Computed values

hybrid DFT (HSE06) predicts that interstitial H in amorphous InGaZnO4 (cooling rate of 270 × 10¹² K/s) (168-atom model no. 8) (remark: a learned potential made the glass; not checked against measurements; the RPA puts such levels lower in energy) has an Ec − E(+1/-1) between the ground-state sites of the two charge states (q = -1: hydride only) of -0.84 eV and a trap depth below EC of the (+1/-1) level, with the energetically preferred site taken for each charge of -0.30 eV. hybrid DFT (HSE06) gives C in an interstitial position (C_i) in baddeleyite-type hafnia (spin magnetic moments of 0 and 1 μB in charge states +2 and +1, respectively) (remark: the host also self-traps holes; such barriers missed their lab check, and real ones can be far lower) a classical hole capture barrier at charge +1 from the configuration coordinate diagram of 0.56 eV and a non-radiative hole-capture barrier by Marcus theory, starting from charge state +1 of 0.69 eV. HSE06 (partly with r2SCAN force constants) + T-matrix and Boltzmann transport gives Zn substituting for Al (Zn_Al) in aluminum arsenide (q = -1, defect density 1×10²⁰ cm⁻³, without phonon-carrier scattering) (remark: the same calculation in r2SCAN missed its lab check on dopants that give free carriers; the defect's scattering is probably a little low) a κ_lat at 300 K with the defect modeled as a pure force-constant perturbation of 74.5 W m⁻¹ K⁻¹. RPBE on r2SCAN+rVV10 geometries gives one Pt atom on free-standing monolayer 1T-ZrS2 with one S vacancy in the upper face (remark: not checked against measurements) an Eb(top→bottom) through the sheet, referenced to the landing site of 2.60 eV and an activation energy for passing through the sheet from below, starting from the landing site of 1.40 eV. ωB97M-V//ωB97X-D3(BJ) predicts that the gas-phase dissociative electron attachment e⁻ + 4-MeOC6H4NH2 → C7H8NO (SMILES COc1ccc([NH])cc1) + H⁻ (parent molecule: 4-methoxyaniline) (remark: not checked against measurements) has a thermodynamic threshold (T = 0 K) of 2.97 eV. DFT (r2SCAN) gives a free-standing (100) nanofilm (thickness 0.66 nm) of cobalt monosilicide (P2_13) (12 atomic layers, both surfaces Co/Si-terminated and cleaved 0.87 Å above the next Co/Si layer) (remark: magnetic here, unlike the bulk, perhaps spuriously; functionals differ widely on its moments) a N(EF) of 0.375 states/(eV atom). B3LYP-D4/C-PCM with no outer waters gives the [Ru(NH3)(OH)(H2O)4]2+ cation in aqueous media (geometry: octahedral, multiplicity: 2) an O–H bond length for the most positively charged H of 0.972 Å, a zero point energy EZP of 406.1 kJ/mol and a coordination number of Ru of 6. transition-state theory on PBEsol with r2SCAN+rVV10's prefactor gives a single Mo adatom on Ru(0001) with Pd in a quarter of its top layer (remark: not checked against measurements; the added element's arrangement is assumed) a per-path rate constant for hopping in the lowest-barrier direction at 25 °C of 9.1e-14 s⁻¹, a per-path rate constant for hopping in the lowest-barrier direction at 100 °C of 1.3e-08 s⁻¹, a per-path rate constant for hopping in the lowest-barrier direction at 250 °C of 0.0095 s⁻¹ and a per-path rate constant for hopping in the lowest-barrier direction at 400 °C of 17 s⁻¹. HISS predicts that W on Ga's site with added H near the interface of amorphous SiO2 on amorphous InGaZnO4 (model 2) (2.5 Å into the amorphous InGaZnO4 from interface 1) (remark: one site in one model; a metastable level in HSE06; the glass itself may hold the carrier; the passivant doesn't stay bonded at the defect; includes a wider rearrangement of the stack; an unsure charge correction; its depth differs with its charge; the same calculation in HSE06 missed its lab check) has a Fermi level above the amorphous InGaZnO4 VBM at which charge states +3 and +2 have equal formation energy of 2.83 eV. r2SCAN+rVV10 predicts that S_Se point defect in suspended monolayer 2H-WSe2 (remark: not checked against measurements) has a formation energy when neutral (from α-S and solid Se) of -0.46 eV. r2SCAN+rVV10 predicts that polar Pca2₁ HfO2 with cation-site fractions of 6.25% La and 6.25% Nb (zero pressure, single Hf28La2Nb2O64 SQS realization, lowest switching path found with all atoms free to move independently, 32 f.u.) has a volume per cation site at the transition state of 33.97 Å^3 and a calculated bandgap energy (at the transition state) of 3.68 eV. PBEsol on r2SCAN geometries predicts that Al substituting for Nb (Al_Nb) in diniobium nitride (P-31m) (remark: not checked against measurements) has a heat of solution of aluminum (references: bulk Al and bulk Nb) of 1.31 eV. transition-state theory on r2SCAN+rVV10 (no better than guessing on published processes) predicts that the initial uptake of MoCl5 with no inhibitor on bare Mo(110) versus amorphous SiO2 with 4.1 F per nm² (at 10 Pa precursor) (remark: this method missed its lab check on sticking probabilities; first steps on ideal surfaces, not a film's selectivity; one patch of a glass that a learned potential made; the limits are for a further step that takes 1 s or no time; the slab has a lower form; this approach missed its lab check on selectivity; uptake on Mo(110) may be too high) has a lower limit of log10 of the uptake rate on Mo(110) over that on fluorinated SiO2 (250 °C) of 10.7, a lower limit of log10 of the uptake rate on Mo(110) over that on fluorinated SiO2 (400 °C) of 9.4, a lower limit of log10 of the uptake rate on Mo(110) over that on fluorinated SiO2 (550 °C) of 8.6, a upper limit of log10 of the uptake rate on Mo(110) over that on fluorinated SiO2 (250 °C) of 13.8, a upper limit of log10 of the uptake rate on Mo(110) over that on fluorinated SiO2 (400 °C) of 14.8 and a upper limit of log10 of the uptake rate on Mo(110) over that on fluorinated SiO2 (550 °C) of 15.4. ωB97M-V/C-PCM//B3LYP-D4 predicts that the aqueous cleavage of the Al-O bond of Al(OH)2(H2O)-OSi(OH)3 (a cluster model of a silicate of Al) by HF2⁻ (3 further explicit waters, etchant at 1 mol/L, a path on which the metal first binds the new group) (remark: this method missed its lab check; includes the metal's uptake of water; the metal may hold too few waters; forms with a further bridge, which can be much lower, were left out) has a Gibbs free energy of the third intermediate (bond intact, new non-water ligand on the metal) relative to the separated reactants at 25 °C of -60.3 kJ/mol and a Gibbs free energy change from the separated reactants to the product complex at 25 °C of -70.7 kJ/mol. transition-state theory on RPBE//r2SCAN+rVV10 predicts that the reaction O-Sn(NMe2)3* + H2O → O-Sn(NMe2)2(OH)* + HNMe2 (co-reactant's ligand exchange; following O-H* + Sn(NMe2)4 → O-Sn(NMe2)3* + HNMe2; the grafted Sn is bonded to one O of the surface) on SiO2(101) surface (α-cristobalite) bearing 4.9 OH/nm² as single silanols (cell cross-section 1.63 nm² parallel to the surface) (remark: r2SCAN+rVV10 missed its lab check on barriers; a barrierless path may exist; a lower path may exist; the products lie above the transition state) has a log10 of the rate constant in s⁻¹ from the adsorbed state at 400 °C of 8.7. PBEsol + Landauer transport gives Mg at the Σ9 (221)[1-10] symmetric tilt grain boundary in fcc Cu (sitting substitutionally on Cu positions, solute excess counted as 1.3 solute atoms per nm²) (remark: the same calculation in r2SCAN missed its lab check on pure metals' clean boundaries; may not be converged) a change in specific resistance relative to the clean grain boundary of -0.009 fΩ m², a specific resistance of 0.237 fΩ m², a mean probability of electron backscattering at the interface of 21.3 % and a Landauer G/A of 0.8974 ×10¹⁵ S/m². optB88-vdW//r2SCAN+rVV10 predicts that the reaction Si-H* + MoO2Cl2 → Si-Cl* + MoHO2Cl at a full inhibitor layer of butylphosphonic acid (bound by BuPO3H2 + H* → PC4H10O3* + H2; 5.1 per nm²), less one molecule per cell, on silicon (100) surface, 2×1 dimer reconstruction, with one hydrogen atom on each dimer atom (cell footprint 1.18 nm²) (remark: not checked against measurements; from a constrained structure, not a true saddle) has a TS energy relative to separated reactants of 0.66 eV, an activation barrier relative to the adsorbed state of 1.64 eV and a ΔETS, inhibited minus uninhibited surface, each at its best site of 0.20 eV. DFT (r2SCAN) gives O vacancy in amorphous In–Ga–O with a cation ratio In:Ga of 1:1 (EF − E_CBM = 0, Δμ = 0 with respect to ½O2) (remark: a learned potential made the glass; not checked against measurements) a σ(E_f) over sites, q = +2 of 0.72 eV. r2SCAN+rVV10 predicts that the etch step (*N)2(*NH)SiF + HF(g) + H2O(g) → (*N)2SiF2···*NH2 + H2O(g) (HF adding across the Si-N back bond (to *NH), with H2O as the proton's relay) on β-Si3N4(0001) (F: 6.0 nm⁻², NH: 6.0 nm⁻²) (computational cell spanning 1.50 nm² in the surface plane) (remark: this method missed its lab check on barriers) has an Ea (from the adsorbed state) of 1.28 eV, a barrier height relative to the separated reactants of 0.21 eV and a ΔE‡_rev (adsorbed products → TS) of 0.44 eV. PBE0-D3(BJ)//ωB97X-D3(BJ) predicts that the gas-phase dissociation Ni(CO)3(CNMe) → Ni(CO)3 + CNMe (CNMe: methyl isocyanide) (remark: not checked against measurements) has a BDE(0 K) of 1.27 eV. DFT-PBEsol gives interstitial N at the coincidence interface of B20 CoSi(001) with Ta-terminated WC-type TaN(0001) (one solute atom per 1.54 nm², matched at 8:21 surface cells, rotated by 0°, TaN strained by -0.5% and -1.5%) (remark: the same calculation in r2SCAN missed its lab check; an idealized interface, with no sites tried inside the TaN; the interface was relaxed in a higher electronic state; the conductor would break within itself first) a change in Griffith work of interfacial separation per solute atom (Rice-Wang, negative if embrittling), solute on the TaN fracture surface of -1.61 eV. r2SCAN+rVV10 predicts that free-standing monolayer 1H-MoS2 at 6% biaxial tension with two S vacancies, one in each face and as close as possible, plus one adsorbed W atom (landing site, 79 atoms in the sheet supercell) has a HOMO energy referenced to vacuum at the atom-bearing face of -5.52 eV and an absolute LUMO level on the vacuum scale, atom side of -5.24 eV. transition-state theory on rev-vdW-DF2//r2SCAN+rVV10 (no better than guessing on published processes) predicts that the initial uptake of tetrakis(dimethylamido)molybdenum with no inhibitor on clean Mo(110) vs. AlN(0001) with 75% of the top-layer Al atoms capped by NH2 and the other 25% by NH3 (at 10 Pa precursor) (remark: this method missed its lab check on sticking probabilities; first steps on ideal surfaces, not a film's selectivity; this approach missed its lab check on selectivity; uptake on AlN may be too low; uptake on Mo(110) may be too high) has a log10(R_Mo(110)/R_AlN) for uptake at 150 °C of 23.2, a log10(R_Mo(110)/R_AlN) for uptake at 250 °C of 20.4 and a log10(R_Mo(110)/R_AlN) for uptake at 350 °C of 18.5. r2SCAN on r2SCAN+rVV10 geometries gives a C atom (bonded to 3 H and C) of gaseous trifluoroacetylacetone (enol) (Htfac) (isolated molecular species) a Bader atomic charge q(C) in the electronic ground state of 0.00 e and a Bader charge of C with the core hole (hole charge included) of -1.11 e. HSE06 on r2SCAN geometries predicts that an O atom (bonded to 1 In and 3 Zn; to 1 In and 2 Zn without the defect; 3.98 Å from the defect) at interstitial H (charge -1; as a hydroxyl; nearest metals Zn at 2.4 Å, Zn at 2.5 Å, In at 2.5 Å, Zn at 2.5 Å and In at 2.9 Å) in non-crystalline In–Ga–Zn oxide with [In]:[Ga]:[Zn] = 5:1:6 (remark: such values missed their lab check; a learned potential made the glass; metals trap two of the electrons, and in HSE06 such forms are almost never as stable as charge +1; includes a lasting rearrangement of the glass) has a ¹⁷O QCC (C_Q) of 4.92 MHz. HSE06+D3(BJ)//r2SCAN+rVV10 gives a 6-atom Rh cluster on fluorinated α-Al2O3(0001), with 15.3 bridging F per nm² (lowest form found, unreacted with the surface) (remark: the same calculation in r2SCAN+rVV10 missed its lab check; the program warned about an electronic state; its magnetic state differs between methods) an energy gain per atom on clustering of isolated adatoms (positive if clustering is favourable) of 2.05 eV, a mean adsorption energy per atom relative to free atoms (positive = exothermic) of 2.40 eV and a binding energy relative to separate adsorbed clusters of 4 and 2 atoms (positive if bound) of 4.05 eV. ωB97X-D3(BJ) gives gaseous ZnF(OH)⁻ (doublet, anion of: fluoro(hydroxo)zinc) a zero-point vibrational energy of 0.369 eV. r2SCAN+rVV10 gives polar orthorhombic (Pca21) Hf0.5Zr0.5O2 with Y on 6.25% of the cation sites and compensating vacancies on 1.56% of the O sites ((001) film at -3% biaxial strain, one quasi-random Hf15Zr15Y2O63 cell, uniform polarization reversal through the tetragonal structure) a mean anion travel with respect to the cation sublattice of 0.567 Å and an average dynamical charge per anion along the switching path of -2.07 e. DFT (r2SCAN) gives HfO2 + 3.12 at.% Sr (cation basis), orthorhombic Pbca, antipolar, with 1.56% of O sites empty to balance the dopant charge (+2% biaxial strain relative to the polar phase's (111) plane, lowest-energy orientation for this phase, one Hf31SrO63 SQS cell) (remark: not checked against measurements) a ΔE vs. polar Pca21 film of -6.6 meV per formula unit. LAK + Boltzmann transport with a constant mean free path gives the Al-W compound Al5W (P6_322) (structure optimized with r2SCAN) (remark: the same calculation in r2SCAN missed its lab check) a weak-field ordinary Hall coefficient at 295 K with the magnetic field along the a axis of -5.65 ×10⁻¹⁰ m³/C, a low-field ordinary Hall coefficient RH at 295 K for B ∥ c of -0.200 ×10⁻¹⁰ m³/C and an orientation-averaged normal Hall coefficient at 295 K (low field, negative for n-type conduction) of -3.84 ×10⁻¹⁰ m³/C. transition-state theory on HSE06-D3(BJ)//r2SCAN+rVV10 gives bis(ethylcyclopentadienyl)ruthenium adsorbed on a full inhibitor layer of bis(dimethylamino)dimethylsilane (bound by SiMe2(NMe2)2 + 2 H* → SiC4H13N* + C2H7N; 2.0 per nm²) on a-WO3 with 4.1 OH/nm² (W native oxide model) (at a gas pressure of 10 Pa, in a 1.46 nm² simulation cell) (remark: not checked against measurements; one patch of a glass that a learned potential made; with estimated vibrations) a base-10 logarithm of the equilibrium fractional coverage of the intact adsorbate at 250 °C, without reactions of -6.7. ωB97X-D3(BJ) predicts that gaseous CH2FCH=CH2⁺ (doublet, cation of: 3-fluoropropene) has a zero-point vibrational energy of 1.912 eV.